DFT results

With HSE06-D3(BJ)//r²SCAN+rVV10, we obtain for the reaction Ca(TMEDA)* + 2 F* → Ca vacancy + CaF2(TMEDA)(g) (TMEDA = tetramethylethylenediamine) at a top Ca atom (originally bonded to 7 F) on CaF₂(111) facet (lateral cell area of 1.52 nm²) (remark: not checked against measurements) an E_des of the etch product of 5.78 eV. With HSE06-D3(BJ)//r²SCAN+rVV10, we obtain for the reaction Ni(NMe3)* + 2 Cl* → NiCl2(NMe3)(g) at the added Ni atom (originally bonded to 4 Cl) on (101̄4) NiCl₂ with one additional NiCl₂ unit (lateral cell area of 1.44 nm²) (remark: not checked against measurements) an E_des of the etch product of 1.98 eV. Calculations on the reaction YH3* → Y vacancy + YH3(g) at a top Y atom (originally bonded to 3 O and 3 F) on fluorinated (111) surface of cubic bixbyite Y₂O₃, 3.1 F atoms/nm² (lateral cell area of 1.94 nm²) with rev-vdW-DF2//r²SCAN+rVV10 (remark: not checked against measurements) yield an E_des of the etch product of 8.14 eV. Calculations on the reaction HfBr4* → Hf vacancy + HfBr4(g) at a top Hf atom (originally bonded to 6 F) on amorphous form of HfOF₂ (lateral cell area of 1.39 nm²) with HSE06-D3(BJ)//r²SCAN+rVV10 (remark: not checked against measurements; a state may be metastable; one site of one small amorphous model) yield an E_des of the etch product of 2.11 eV. With HSE06-D3(BJ)//r²SCAN+rVV10, we obtain for the reaction PbCl2* → Pb vacancy + PbCl2(g) at a top Pb atom (originally bonded to 7 F) on β-PbF2(111) (1.35 nm² cell) (remark: not checked against measurements; may include a rearrangement of the surface; the vacancy's form may be peculiar to r2SCAN+rVV10) an E_des of the etch product of 2.93 eV. Calculations on the reaction Zr(CH3)4* → Zr vacancy + Zr(CH3)4(g) at a top Zr atom (originally bonded to 6 F; already out on the surface, 6.4 Å from its lattice site) on fluorinated monoclinic ZrO2(-111), with 18.0 F per nm² (in a rebuilt form of the surface, 1.33 nm² cell) with ωB97M-V//r²SCAN+rVV10 (remark: not checked against measurements; the surface has many rebuilt forms, and lower ones may exist; the surface is metastable, as it has a lower form) yield an E_des of the etch product of 1.70 eV. Calculations on the reaction La(SCH3)3* → La vacancy + La(SCH3)3(g) at a top La atom (originally bonded to 8 Cl) on LaCl₃(101̄0) facet (lateral cell area of 1.96 nm²) with ωB97M-V//r²SCAN+rVV10 (remark: not checked against measurements) yield an E_des of the etch product of 6.70 eV. With rev-vdW-DF2//r²SCAN+rVV10, we obtain for the reaction Zn(dmae)2* → Zn vacancy + Zn(dmae)2(g) (dmae = 2-dimethylaminoethoxide) at a top Zn atom (originally bonded to 5 F) on ZnF₂(110) facet (lateral cell area of 1.65 nm²) (remark: not checked against measurements; a state may be metastable) an E_des of the etch product of 4.42 eV. With RPBE//r²SCAN+rVV10, we obtain for the reaction Sc(PMe3)2* + 3 F* → Sc vacancy + ScF3(PMe3)2(g) at a top Sc atom (originally bonded to 6 F) on hexacoordinate site on the (100) face of ScF₃ (lateral cell area of 1.62 nm²) (remark: not checked against measurements; a state may be metastable; includes a rearrangement of the surface; the vacancy's form may be peculiar to r2SCAN+rVV10) an E_des of the etch product of 2.06 eV. With r²SCAN+rVV10, we obtain for the reaction Hf(tfac)3* + Cl* → Hf vacancy + HfCl(tfac)3(g) (tfac = trifluoroacetylacetonate) at a top Hf atom (originally bonded to 4 O and 3 Cl) on chlorinated m-HfO₂(1̄11) with 9.2 Cl/nm² (lateral cell area of 1.31 nm²) (remark: not checked against measurements; crowded by its periodic images; includes the strain of a crowded layer; may include a rearrangement of the surface) an E_des of the etch product of 2.12 eV. With RPBE//r²SCAN+rVV10, we obtain for the reaction Ti(Me2amd)3* + F* → Ti vacancy + TiF(Me2amd)3(g) (Me2amd = N,N'-dimethylacetamidinate) at a top Ti atom (originally bonded to 4 O and 2 F) on fluorinated anatase TiO₂(101), with 10.3 F per nm² (lateral cell area of 1.16 nm²) (remark: not checked against measurements; a state may be metastable; crowded by its periodic images) an E_des of the etch product of -0.64 eV. With r²SCAN+rVV10, we obtain for the reaction Ni(tfac)* → Ni(tfac)(g) (tfac = trifluoroacetylacetonate) at the added Ni atom (originally bonded to 3 Ni) on Ni(111) with one atom added on the surface (lateral cell area of 1.30 nm²) (remark: not checked against measurements) an E_des of the etch product of 3.31 eV. With r²SCAN+rVV10, we obtain for the reaction Ga(CF3COO)* + 2 F* → Ga vacancy + GaF2(CF3COO)(g) at a top Ga atom (originally bonded to 3 F and 2 O) on fluorinated β-Ga2O3(010), with 11.6 F per nm² (1.37 nm² cell) (remark: not checked against measurements; the surface is metastable, as it has a lower form) an E_des of the etch product of 5.63 eV. With rev-vdW-DF2//r²SCAN+rVV10, we obtain for the reaction Al(CF3COO)3* → Al vacancy + Al(CF3COO)3(g) at a top Al atom (originally bonded to 3 O and 3 F) on fluorinated α-Al2O3(0001), with 15.3 F per nm² (1.37 nm² cell) (remark: not checked against measurements) an E_des of the etch product of 2.70 eV. Calculations on the reaction Zr(OH)* + 3 F* → ZrF3(OH)(g) at the added Zr atom (originally bonded to 6 F) on β-ZrF₄(100) with one additional formula unit of ZrF₄ (lateral cell area of 1.54 nm²) with RPBE//r²SCAN+rVV10 (remark: not checked against measurements) yield an E_des of the etch product of -0.53 eV. With RPBE//r²SCAN+rVV10, we obtain for the reaction In(dmae)* + 2 F* → In vacancy + InF2(dmae)(g) (dmae = 2-dimethylaminoethoxide) at a top In atom (originally bonded to 3 O and 3 F) on fluorinated (111) surface of cubic bixbyite In₂O₃, 3.4 F atoms/nm² (lateral cell area of 1.78 nm²) (remark: not checked against measurements) an E_des of the etch product of 2.94 eV.